Formula  Space group  System  Method  Remark  Result
Mg on Ga's site with added H near the interface of amorphous HfO2 on amorphous InGa3Zn2O8  -  2.9 Å into the amorphous InGa3Zn2O8 from interface 1  TASK  one site in one model; a metastable level in HSE06; the same calculation in HSE06 missed its lab check  transition level above valence band of amorphous InGa3Zn2O8 (+2/+1) 0.01 eV; transition level above valence band of amorphous InGa3Zn2O8 (+1/0) 0.48 eV
tricarbonyl(1,3-cyclohexadiene)ruthenium adsorbed on hydroxylated α-Al2O3(0001), with 15.3 bridging OH per nm²  -  molecular adsorption, coverage 0.73 nm⁻²  HSE06-D3//r2SCAN+rVV10  not checked against measurements  adsorption energy (negative if bound) -0.86 eV
aqueous-phase [NbO(C2O4)(OH)2(H2O)]−  -  distorted octahedral, singlet, ligand bound by 2 carboxyl O; ligand, in any protonation state: oxalate  B3LYP-D4/C-PCM with no outer waters  -  highest harmonic wavenumber 3834 cm-1
amorphous In-Ga-Zn oxide (In:Ga:Zn = 1:2:1)  -  O atom (bonded to 1 In, 1 Ga and 1 Zn; 2.83 Å from the defect) at an O vacancy holding two H (charge 0; as two H on metals; the missing O was bonded to 1 In, 2 Ga and 1 Zn; nearest metals Ga at 1.8 Å, Ga at 2.1 Å, In at 2.1 Å, Zn at 2.6 Å and Zn at 3.6 Å)  r2SCAN meta-GGA  not checked against measurements; a learned potential made the glass; with the core hole its sign may differ  initial-state O 1s binding-energy shift (relative to its element's mean in the defect-free film) 0.07 eV; initial-state O 1s binding-energy shift (relative to the same atom without the defect) 0.12 eV
Y2Ir3Si5  Ibam  r2SCAN structure, axes c < a < b  r2SCAN+SOC + Boltzmann transport with a constant relaxation time  the same calculation in r2SCAN missed its lab check on Hall coefficients for a constant mean free path  ordinary weak-field Hall coefficient at 295 K (negative if electron-like) (field along a) 9.68 ×10⁻¹⁰ m³/C; ordinary weak-field Hall coefficient at 295 K (negative if electron-like) (field along b) -2.04 ×10⁻¹⁰ m³/C; ordinary weak-field Hall coefficient at 295 K (negative if electron-like) (field along c) 8.60 ×10⁻¹⁰ m³/C; ordinary weak-field Hall coefficient at 295 K (negative if electron-like) (averaged over directions) 5.41 ×10⁻¹⁰ m³/C
supported Ti_3 cluster on bare WC(0001), W-terminated  -  lowest-lying isomer found, unreacted with the support  DFT (PBEsol)  the same calculation in r2SCAN+rVV10 missed its lab check  binding energy per atom against isolated adatoms (positive if bound) 0.40 eV; energy to detach one atom as an isolated adatom 1.00 eV; energy per atom relative to the bulk metal 0.25 eV; binding energy per atom against free atoms (positive if bound) 5.57 eV
Al (aluminium)  -  Ag–vacancy pair (Vac_Al–Ag_Al), lowest-energy state along the hop path  DFT (PBEsol)  this method missed its lab check  relaxation volume -5.0 Å³
A-lanthanum sesquioxide  -  H in an interstitial position (H_i), charge -1, atom: O with 4 La at 2.36 to 2.48 Å, 4.6 Å from the defect  r2SCAN ΔSCF  such values missed their lab check  core-level O 1s binding-energy shift (relative to the same site in the perfect crystal) -0.14 eV; core-level O 1s binding-energy shift (relative to the mean over O's sites in the perfect crystal) -0.01 eV; initial-state part of the O 1s shift (relative to the same site in the perfect crystal) -0.13 eV; final-state (screening) part of the O 1s shift (relative to the same site in the perfect crystal) -0.01 eV
AlAs (aluminium arsenide)  -  C on the As site (C_As)  r2SCAN meta-GGA  -  distance from the C atom to its nearest neighbour, Al (charge -1) 2.04 Å; displacement of the C atom from the lattice site (charge -1) 0.01 Å
elementary step CH3C(O)CHC(CH2)O* + O* → CH2C(O)CHC(CH2)O* + OH* on Ru(0001)  -  -  harmonic transition-state theory on r2SCAN+rVV10//rev-vdW-DF2  the same calculation in rev-vdW-DF2 missed its lab check on barriers; the barrier may be too low, as DFT didn't follow the whole path  log10 of the forward rate constant in s⁻¹ (200 °C, per site at unit coverages) -1.1; log10 of the forward rate constant in s⁻¹ (300 °C, per site at unit coverages) 1.3; log10 of the forward rate constant in s⁻¹ (400 °C, per site at unit coverages) 3.0; log10 of the backward rate constant in s⁻¹ (300 °C, per site at unit coverages) 2.9
zinc- and titanium-codoped wurtzite AlN, with 4.17% and 4.17% of cation sites occupied, respectively  -  0 GPa, Al44Zn2Ti2N48 quasirandom supercell, single configuration, one polar domain  r2SCAN meta-GGA  the same calculation in r2SCAN+rVV10 missed its lab check  piezoelectric constant d33 5.5 pm/V; piezoelectric constant d31 -2.2 pm/V; piezoelectric constant d15 -2.4 pm/V; piezoelectric constant d33,f of a clamped film (along c) 4.14 pm/V
amorphous SiO2 dried to 1.4 free OH per nm², with strained Si atoms exposed  -  reaction [C6H6N]* + Ru(tmm)(CO)3 → [C6H6N]Ru(tmm)(CO)2* + CO (Ru(tmm)(CO)3 = tricarbonyl(trimethylenemethane)ruthenium) at a full inhibitor layer of aniline (bound by aniline → C6H6N* + H*; 1.4 per nm²), 1.45 nm² supercell  optB88-vdW//r2SCAN+rVV10  not checked against measurements; one patch of a glass that a learned potential made; the slab has a lower form  reaction energy (from the separated reactants to the adsorbed products) 0.57 eV; reaction energy (from the separated reactants to the separated products) 0.84 eV